Simulation summary

Q: What does BEEF-vdW on rescaled rev-vdW-DF2 geometries give for Ir in place of one Mo atom 4.1 Å below the Si-terminated Mo3Si(110) surface (remark: the same calculation in rev-vdW-DF2 missed its lab check on pure metals)?
A: The E_sub (Ir replacing Mo, solid Ir and Mo as references) is 0.71 eV.

Task: estimate the TASK result for Al2O3/Al0.25Ga0.75N(0001) with N_O near the interface (1.7 Å inside the a-Al2O3 layer, measured from interface 2 with the N-face (000-1) of Al0.25Ga0.75N, site bonded to 3 Al atoms) (remark: one site in one model; includes a wider rearrangement of the stack; not converged with the cell's size; the same calculation in HSE06 missed its lab check).
Answer: U_eff (q = +2) 0.92 eV and U_eff (q = +1) -0.76 eV

Q: What does PBEsol on rescaled r²SCAN geometries give for a free-standing 0.66 nm thick (112) film of NbP (I41md) (6 atomic layers, unlike faces with the top one Nb-terminated, with 3.4 H atoms/nm² adsorbed in an ordered layer on the top face, 300 K, current along [1-10]) (remark: not checked against measurements)?
A: The ballistic electrical conductance per unit width with a rigid -0.2 eV shift of the Fermi level is 1.78 G₀/nm, the ballistic electrical conductance per unit width with a rigid -0.1 eV shift of the Fermi level is 2.22 G₀/nm, the ballistic electrical conductance per unit width with a rigid +0.1 eV shift of the Fermi level is 3.88 G₀/nm and the ballistic electrical conductance per unit width with a rigid +0.2 eV shift of the Fermi level is 3.88 G₀/nm.

Task: estimate the GGA-PBEsol result for N,H-codoped polar orthorhombic HfO2 (Pca2_1) with N on 1.56% and H on 1.56% of the anion sites (tetragonal-phase-mediated homogeneous ferroelectric switching, Hf32O62NH supercell, zero external stress) (remark: the same calculation in r2SCAN+rVV10 missed its lab check; real films switch at far lower fields).
Answer: intrinsic coercive field for forward switching, from the steepest slope of the energy path 19.1 MV/cm and E_c,int from the path's maximum slope, backward direction 17.9 MV/cm

Task: estimate the r²SCAN on HSE06 geometries result for substitutional nitrogen on the oxygen site complexed with an interstitial lithium atom (N(O)–Li(i)) in monoclinic HfO2 (P21/c, monoclinic) (charge +1, spin 1/2, on the O site with 3 Hf at a mean 2.08 Å, about C1 symmetry, nucleus: Hf with 6 O at 2.07 to 2.23 Å, 1 N at 2.15 Å and 1 Li at 2.46 Å, 2.15 Å from the atom with the most spin) (remark: this charge is never the stable one; the isotropic part lacks core polarization).
Answer: ¹⁷⁷Hf Fermi contact hyperfine interaction -19.6 MHz and ¹⁷⁷Hf anisotropic hyperfine parameter b (A∥ = a + 2b) -0.90 MHz

Q: What does r²SCAN+rVV10 give for AlN(0001) with a 3:4 F:top-layer Al ratio, after substitution of 4.0 N nm⁻² by 3 F apiece (1.00 nm² supercell) (remark: a rebuilt layer, which a real surface needn't reach; the polar slab has an unscreened field)?
A: The avg. Bader partial charge prior to modification, surface Al binding 1 added F is 2.51 e, the average Bader charge on surface Al atoms with 1 added F, after surface modification is 2.54 e, the pre-modification mean length of intact back-bonds to F and N at surface Al sites that receive 1 added F is 1.887 Å and the avg. length of intact Al–F/Al–N back bonds, after modification, surface Al with 1 added F is 1.875 Å.

Task: estimate the r²SCAN+rVV10 with HSE06 band edges result for substitutional strontium on the germanium site (Sr(Ge)) in cristobalite-like GeSe2 (I-42d, tetragonal).
Answer: highest stable charge state 2 e and lower end of the stable charge-state range -2 e

Task: estimate the r²SCAN+rVV10//rev-vdW-DF2 result for ZrBr adsorbed on Al-terminated D023-ZrAl3(110) (remark: the same calculation in rev-vdW-DF2 missed its lab check).
Answer: ΔE_f (vs. Zr(s), HBr(g), H2(g)) -2.33 eV

Q: What does r²SCAN on HSE06 geometries give for substitutional silicon on the lanthanum site complexed with an oxygen self-interstitial (Si(La)–O(i)) in A-La2O3 (charge +2, spin 1/2, about Cs symmetry, nucleus: La with 8 O at 2.31 to 3.20 Å, 2.59 Å from the atom with the most spin, mean of 2 alike) (remark: the isotropic part lacks core polarization)?
A: The A_iso(¹³⁹La) is -5.86 MHz and the ¹³⁹La dipolar hyperfine term A_dip (A∥ = A_iso + 2A_dip) is 3.14 MHz.

Task: estimate the r²SCAN+rVV10 result for a single Al atom adsorbed on Rh(111) at a biaxial strain of −1.5% (remark: this method missed its lab check on metal adatoms; the slab's magnetism may be an artefact).
Answer: adsorption energy relative to the free atom (negative = bound) -4.653 eV

Task: estimate the PBEsol ΔSCF on r²SCAN+rVV10 geometries result for a C atom (in C8H20N2Si; bonded to 3 C and N; C-C 1.52 to 1.53 Å, C-N 1.52 Å) of reacted SiH2(NHtBu)2 (split into C8H20N2Si (on O and Ru) and 2 × H (on Ru)) on O(2×2)/Ru(0001) surface with hcp-site O at 1/4 ML coverage (surface coverage 0.57 nm⁻²) (remark: not checked against measurements; other products may be lower).
Answer: core-level C 1s binding-energy shift (relative to C bonded to N and 3 C in gaseous SiH2(NHtBu)2, after adding the adsorbate-free surface's work function) -0.25 eV

Q: What does GGA-PBEsol give for W_Si at the (211) twin boundary in C11b MoSi2 (area per solute atom of 0.85 nm²) (remark: not checked against measurements)?
A: The Rice-Wang change in work of separation per solute atom, solute left in its as-cleaved position (negative if embrittling) is 0.85 eV.

Task: estimate the r2SCAN meta-GGA result for a Ga atom (bonded to 5 O; 3.80 Å from the defect) at an O vacancy holding two H (charge 0; as two H on metals; the missing O was bonded to 3 Ga; nearest metals Ga at 1.8 Å, Ga at 1.9 Å, Ga at 2.0 Å, Ga at 2.8 Å and Ga at 3.2 Å) in amorphous Ga2O3 (remark: such values missed their lab check; a learned potential made the glass).
Answer: ⁷¹Ga quadrupolar coupling constant C_Q 10.8 MHz and quadrupole asymmetry parameter η 0.15

Q: What does HSE06-D3(BJ)//r²SCAN+rVV10 give for the reaction O-H* + Ni(EtCp)2 → O-Ni(EtCp)* + EtCpH (first ligand exchange) on alpha-cristobalite SiO2 (101) surface, single silanol coverage 4.9 /nm² (1.63 nm² supercell) (remark: not checked against measurements)?
A: The E_ads before reaction (negative = bound) is -0.90 eV, the ΔE_rxn from the separated reactants to the separated products is 0.15 eV, the E_rxn at the most stable site found (separated products vs. separated reactants) is 0.05 eV, the reaction energy from separated reactants to adsorbed products, before desorption is -0.44 eV and the desorption energy of the gaseous product is 0.59 eV.

Q: What does optB88-vdW//rev-vdW-DF2 give for CH3OH(ads) on Mo(321) with an initial acetylacetonate coverage of 1.8 per nm² (1.67 nm² cell, acac: acetylacetonate) (remark: the same calculation in rev-vdW-DF2 missed its lab check on clean surfaces; the layer has a lower arrangement that the search missed)?
A: The E_ad (negative = bound) is -1.12 eV.

Q: What does harmonic transition-state theory on r²SCAN+rVV10//rev-vdW-DF2 give for the surface reaction CH2CNCH2* → CH2NCCH* + H* over η2-CuAl(001) (Al/Cu termination, b < c < a setting) (remark: the same calculation in rev-vdW-DF2 missed its lab check on barriers)?
A: The lg(k_fwd/s⁻¹) at 200 °C is -3.6, the lg(k_fwd/s⁻¹) at 300 °C is -0.5, the lg(k_fwd/s⁻¹) at 400 °C is 1.7 and the common logarithm of the rate constant of the back reaction in s⁻¹ per site, at 300 °C and unit coverages is 2.2.

Q: What does HSE06 at r²SCAN's lattice give for substitutional tungsten on the hafnium site complexed with an interstitial hydrogen atom (W(Hf)–H(i)) in HfZrO4 (Pc, monoclinic) (polar orthorhombic phase, Hf and Zr in alternate (001) planes, charge -1, C1 symmetry, local vibrational mode: the highest of 3, mainly a stretch of W-H)?
A: The harm. freq. is 1907 cm-1.

Q: What does HSE06 ΔSCF on r²SCAN+rVV10 geometries give for a surface Ti atom (bonded to 4 O, and to O of the adsorbate; 1.5 Å below the adsorbate-free surface's top heavy atom) beside the adsorbed product of the step OH* + AcOH → OAc* + H2O on hydroxylated anatase TiO2(001) at a terminal OH coverage of 4.7 nm⁻² (surface coverage 0.78 nm⁻²) (remark: the real surface's full reconstruction is left out; its calibration, in a metal, may not carry over; the product may have lower forms; less sure for a transition metal in a compound)?
A: The Ti 2p3/2 binding energy (referenced to the vacuum level of the adsorbate-free surface, calibrated to one measured line) is 463.61 eV.

Task: estimate the rev-vdW-DF2 result for the reaction Al(CH3CH(CH2)CH3)2(Me-amd)* → Al(CH3CH(CH2)CH3)2* + Me-amd* on Al/Ru-terminated RuAl(110) (Me-amd: N,N'-dimethylacetamidinate) (remark: this method missed its lab check).
Answer: forward barrier E_a,fwd, referenced to the adsorbed reactant 0.49 eV and transition-state energy referenced to the vapor-phase reactant -2.15 eV

Task: estimate the TASK on r²SCAN+rVV10 geometries result for the Pt(111)/wz-Al0.67Sc0.33N(0001)/Pt(111) heterostructure under short-circuit conditions (t = 8 cation planes, chain-ordered alloy with zigzag chains of the less abundant cation, fcc Pt lattice-matched to the film by strain, abrupt single-domain model, 1 ML W replacing the outermost electrode plane at the top interface, P toward the top interface) (remark: not checked against measurements; an electrode reconstructed).
Answer: top-interface electron barrier change from the unmodified interface -0.80 eV

Task: estimate the B3LYP-D4/C-PCM result for TS2 for Ge–O cleavage in Ge(OGeH3)2(OH)-OGeH3 (GeO2 cluster model) by F⁻ in water (3 further explicit waters, etchant at 1 mol/L, associative path; at this point: 2 H transfers).
Answer: Ge–O_LG distance (LG: leaving group) 1.783 Å and imaginary frequency magnitude 933 cm-1

Task: estimate the r²SCAN+rVV10 result for the reaction Si-Si + HCl → Si-Cl + H-Si of one molecule with one Si-Si bond in silicon-rich hydrogenated amorphous silicon nitride (SiN:H) with 13% H (modelled as Si52N56H16) (at one 2.43 Å bond picked for a low transition state, with the attacked Si bonded to 1 H, 2 N and 1 Si, and the leaving Si to 3 N and 1 Si at angles of 91°, 98° and 145° to the bond) (remark: the glass is a bond-switching model).
Answer: zero-point energy correction to the pre-reaction complex energy (relative to the free gas and the empty glass) 0.06 eV, zero-point correction to E_TS, with the free gas and the empty glass as reference -0.02 eV and ΔE_ZPE for the reaction (starting from the free gas and the empty glass) 0.12 eV

Q: What does r2SCAN meta-GGA give for NiAl (Pm-3m, cubic) (under uniaxial tension along [210], all other stress components relaxed)?
A: The minimum eigenvalue of the acoustic tensor at 22.5% tensile strain is 28.9 GPa and the minimum eigenvalue of the acoustic tensor at 27.5% tensile strain is 10.5 GPa.

Task: estimate the rev-vdW-DF2 with spin-orbit coupling result for the bilayer with HfSe2 below and SnSSe above, AbC AcB stacking, SnSSe layered S-Sn-Se from the bottom (site order bottom to top, uppercase = anion, coherently strained layers) (remark: not checked against measurements; rough, as the gap is nearly or fully closed).
Answer: Γ-point valence band edge referenced to the upper vacuum level -5.326 eV, VBM weight on layer 1 from the bottom 100 %, VBM weight on layer 2 from the bottom 0.00 %, M-point conduction-band minimum (CBM) measured from the upper-surface vacuum level -5.317 eV, proportion of the conduction-band-edge state localised in layer 1 from the bottom 2 % and proportion of the conduction-band-edge state localised in layer 2 from the bottom 98 %